Calculated properties

[DFT (r2SCAN)] ZnCu6O8 in Fm-3m: Zn NQCC (absolute value) = 3.28 MHz, highest-frequency Zn NQR line = 0.968 MHz, principal component of the electric field gradient at the oxygen site = -10.5 ×10²¹ V/m², EFG asymmetry parameter η at the O site = 0.25, O NQCC (absolute value) = 6.51 MHz, highest-frequency O NQR line = 1.93 MHz
[DFT (r2SCAN)] BeBaH4 in P4_2/nmc: Be NQCC (absolute value) = 0.033 MHz, highest-frequency Be NQR line = 0.016 MHz, principal component of the electric field gradient at the hydrogen site = 0.76 ×10²¹ V/m², EFG asymmetry parameter η at the H site = 0.03, H NQCC (absolute value) = 0.053 MHz, highest-frequency H NQR line = 0.040 MHz
[DFT (r2SCAN)] Mo4TaSi3 in I4/mcm: Mo NQCC (absolute value) = 2.74 MHz, highest-frequency Mo NQR line = 0.807 MHz
[r²SCAN+rVV10] CsRbPdSe2 in Imm2: Rb NQCC (absolute value) = 14.3 MHz, highest-frequency Rb NQR line = 7.56 MHz, principal component of the electric field gradient at the selenium site = -21.7 ×10²¹ V/m², EFG asymmetry parameter η at the Se site = 0.19
[r²SCAN+rVV10] BiMgBa2Sb in Cmc2_1: Bi NQCC (absolute value) = 232 MHz, highest-frequency Bi NQR line = 38.5 MHz, principal component of the electric field gradient at the antimony site = 13.0 ×10²¹ V/m², EFG asymmetry parameter η at the Sb site = 0.85, Sb NQCC (absolute value) = 171 MHz, highest-frequency Sb NQR line = 46.4 MHz
[DFT (r2SCAN)] CuAu-ordered GaAs0.5P0.5 in P-4m2: As NQCC (absolute value) = 9.40 MHz, highest-frequency As NQR line = 4.70 MHz, principal component of the electric field gradient at the phosphorus site = -0.53 ×10²¹ V/m², EFG asymmetry parameter η at the P site = 0.00
[DFT (r2SCAN)] Sr2ZnRuO6 in P21/c: Zn NQCC (absolute value) = 0.949 MHz, highest-frequency Zn NQR line = 0.281 MHz, principal component of the electric field gradient at the ruthenium site = -1.15 ×10²¹ V/m², EFG asymmetry parameter η at the Ru site = 0.21, Ru NQCC (absolute value) = 12.8 MHz, highest-frequency Ru NQR line = 3.82 MHz
[DFT (r2SCAN)] Al2GaAu7 in C2/c: Al NQCC (absolute value) = 4.24 MHz, highest-frequency Al NQR line = 1.18 MHz
[DFT (r2SCAN)] CuCa2LiN2 in P4_2/mnm: Ca NQCC (absolute value) = 2.43 MHz, highest-frequency Ca NQR line = 0.521 MHz, principal component of the electric field gradient at the copper site = -13.4 ×10²¹ V/m², EFG asymmetry parameter η at the Cu site = 0.19, Cu NQCC (absolute value) = 71.5 MHz, highest-frequency Cu NQR line = 35.9 MHz
[DFT (r2SCAN)] AlCuLu in P-62m: Al NQCC (absolute value) = 1.89 MHz, highest-frequency Al NQR line = 0.567 MHz
[DFT (r2SCAN)] AlRu5Ti2B2 in P4/mbm: Al NQCC (absolute value) = 2.32 MHz, highest-frequency Al NQR line = 0.696 MHz, principal component of the electric field gradient at the boron site = 0.17 ×10²¹ V/m², EFG asymmetry parameter η at the B site = 0.17, B NQCC (absolute value) = 0.169 MHz, highest-frequency B NQR line = 0.085 MHz
[DFT (r2SCAN)] ZrCaAs in P4/nmm: Zr NQCC (absolute value) = 11.0 MHz, highest-frequency Zr NQR line = 3.30 MHz, principal component of the electric field gradient at the arsenic site = 0.36 ×10²¹ V/m², EFG asymmetry parameter η at the As site = 0.00, As NQCC (absolute value) = 2.69 MHz, highest-frequency As NQR line = 1.35 MHz
[DFT (r2SCAN)] AlLaSi in I4_1md: Al NQCC (absolute value) = 1.38 MHz, highest-frequency Al NQR line = 0.368 MHz, principal component of the electric field gradient at the silicon site = -1.36 ×10²¹ V/m², EFG asymmetry parameter η at the Si site = 0.74
[DFT (r2SCAN)] Pt4VNb in Pmmm: V NQCC (absolute value) = 3.36 MHz, highest-frequency V NQR line = 0.687 MHz
[DFT (r2SCAN)] ordered PdIn0.5Al0.5 in P2_1: Al NQCC (absolute value) = 7.93 MHz, highest-frequency Al NQR line = 2.34 MHz
[r²SCAN+rVV10] Rb2LiVTe4 in Fddd: Li NQCC (absolute value) = 0.044 MHz, highest-frequency Li NQR line = 0.022 MHz, principal component of the electric field gradient at the vanadium site = -0.61 ×10²¹ V/m², EFG asymmetry parameter η at the V site = 0.30, V NQCC (absolute value) = 0.773 MHz, highest-frequency V NQR line = 0.164 MHz
[r²SCAN+rVV10] MnCsS2 in C2/c: Mn NQCC (absolute value) = 2.57 MHz, highest-frequency Mn NQR line = 0.751 MHz, principal component of the electric field gradient at the sulfur site = -6.34 ×10²¹ V/m², EFG asymmetry parameter η at the S site = 0.25, S NQCC (absolute value) = 10.6 MHz, highest-frequency S NQR line = 5.38 MHz
[r²SCAN+rVV10] PaGaKBr6 in P-31c: Ga NQCC (absolute value) = 1.97 MHz, highest-frequency Ga NQR line = 0.987 MHz, principal component of the electric field gradient at the bromine site = -7.69 ×10²¹ V/m², EFG asymmetry parameter η at the Br site = 0.56, Br NQCC (absolute value) = 57.4 MHz, highest-frequency Br NQR line = 30.1 MHz
[DFT (r2SCAN)] CrVNb in Imma: V NQCC (absolute value) = 0.583 MHz, highest-frequency V NQR line = 0.112 MHz, principal component of the electric field gradient at the chromium site = -0.45 ×10²¹ V/m², EFG asymmetry parameter η at the Cr site = 0.99, Cr NQCC (absolute value) = 1.63 MHz, highest-frequency Cr NQR line = 0.937 MHz
[DFT (r2SCAN)] ordered Sc7Hf0.5Ti0.5 in Amm2: Ti NQCC (absolute value) = 11.3 MHz, highest-frequency Ti NQR line = 2.24 MHz
[DFT (r2SCAN)] RbHIF7 in P-1: H NQCC (absolute value) = 0.138 MHz, highest-frequency H NQR line = 0.104 MHz, principal component of the electric field gradient at the iodine site = -32.6 ×10²¹ V/m², EFG asymmetry parameter η at the I site = 0.04, I NQCC (absolute value) = 542 MHz, highest-frequency I NQR line = 162 MHz
[r²SCAN+U] V2CrLiO7 in C2: Cr NQCC (absolute value) = 5.17 MHz, highest-frequency Cr NQR line = 2.60 MHz, principal component of the electric field gradient at the vanadium site = 4.53 ×10²¹ V/m², EFG asymmetry parameter η at the V site = 0.73, V NQCC (absolute value) = 5.70 MHz, highest-frequency V NQR line = 1.15 MHz
[DFT (r2SCAN)] SrFeNiAs2 in I-4m2: As NQCC (absolute value) = 31.4 MHz, highest-frequency As NQR line = 17.9 MHz
[DFT (r2SCAN)] ZnSr2SbO6 in I4/m: Zn NQCC (absolute value) = 0.927 MHz, highest-frequency Zn NQR line = 0.278 MHz, principal component of the electric field gradient at the antimony site = 0.41 ×10²¹ V/m², EFG asymmetry parameter η at the Sb site = 0.00, Sb NQCC (absolute value) = 5.45 MHz, highest-frequency Sb NQR line = 1.63 MHz